DFT results

Compound  Symmetry  System  Theory  Remark  Result
Co6NiCu3  No. 156  -  r2SCAN  -  density of states N(E) averaged over approximately EF ± 0.4 eV 0.724 states/eV per atom; spin polarization around the Fermi energy -61.52 %; largest on-site spin moment 1.899 Bohr magnetons
ZnGeSbP  No. 24  -  mBEEF  -  atomic volume 24 A^3/atom
cesium calcium iodide  No. 167  -  HSE06  doubtful  directional harmonic mean hole mass ⟨1/mh*⟩⁻¹ 1.509 m_0
Ni5AlSeS  No. 63  -  revTPSS  doubtful: it includes the strain energy of another functional's geometry  heat of formation -0.4 eV per atom
Ti2CoZn  P4/mmm  (110) surface, 8.5 Å film  SOGGA  doubtful: it includes the strain energy of another functional's geometry  surface energy 2.1 J m-2
Mg2AlTaN4  No. 31  -  r²SCAN0  -  theoretical largest gap near EF 5.659 eV; theoretical energy gap between occupied and unoccupied states 5.659 eV
Ir2AuZn3  No. 123  -  PBEsol  -  C33 277.7 GPa; C44 92.66 GPa; Poisson's ratio (Voigt–Reuss–Hill average) 0.347; longitudinal wave velocity of the polycrystalline aggregate 4.319 km/s; shear sound speed (polycrystalline) 2.093 km/s; θD^el 290.8 K
TiSi2-type RuAl2  -  (100) facet, 3.5 Å slab  HSE06  doubtful: it includes the strain energy of another functional's geometry  surface energy 2.3 J m-2
AgAuPdSn  No. 156  -  SevenNet-0 (machine-learned potential)  -  atomic volume 19 A^3/atom
Y2PdGe2  No. 127  (100) facet, 10.1 Å slab  r2SCAN  -  surface energy 1.3 J m-2
MgAg2SiSSe3  No. 8  (010) facet, 12.2 Å slab  HSE06  -  theoretical energy gap 2.3 eV
BaMg2AgIn  No. 107  neutral O interstitial, 45-atom simulation cell, with respect to the elemental phases  PBEsol  -  formation enthalpy -3.5 eV
Sr3ZnIn  No. 63  (001) facet, 8.5 Å slab  r2SCAN  -  vacuum work function 2.9 eV
HfPt7  No. 12  neutral Hf-on-Pt antisite defect (next to 12 Pt), 32-atom supercell  HSE06  -  density of states N(E) averaged over approximately EF ± 0.4 eV 0.517 states/eV per atom
sodium hexafluorozirconate  No. 162  neutral Na interstitial, 27-atom supercell  r2SCAN  -  total spin magnetic moment of the cell 1 Bohr magnetons; largest on-site spin moment 0.175 Bohr magnetons
CaHf5Al2N2  No. 1  short dopant–dopant distance  mBEEF  doubtful: it includes the strain energy of another functional's geometry  energy of the pair relative to the two isolated defects -0.134 eV
MnCo5Ga2  No. 139  (100) facet, 6.0 Å slab  r2SCAN  -  surface energy 1.9 J m-2
Te2Se  No. 160  -  vdW-DF-C09  -  conduction-band effective mass 0.11 m_0
Ba2MgP2  Cmc21  neutral P vacancy (8-fold site), 30-atom cell, from the pure elements  r2SCAN  -  formation enthalpy 3.8 eV
ordered La7In0.5Al0.5  No. 123  -  vdW-DF-cx  -  density of states N(E) averaged over approximately EF ± 0.4 eV 1.397 states/eV per atom
VMo6  C2/m  -  AM05  -  density of states N(E) averaged over approximately EF ± 0.4 eV 0.584 states/eV per atom
Zr4Ir4SiGe3  Pm  -  SevenNet-0 (machine-learned potential)  -  atomic volume 17 A^3/atom
La2CuZnSi2  No. 187  neutral La-site vacancy, 24-atom simulation cell, with respect to the elemental phases  AM05  doubtful: it includes the strain energy of another functional's geometry  formation enthalpy 4.2 eV
NaBaHgSb  No. 216  neutral Na-on-Ba antisite defect, 32-atom simulation cell, with respect to the elemental phases  MACE-MPA-0+D3(BJ) (machine-learned potential)  -  formation enthalpy 1.2 eV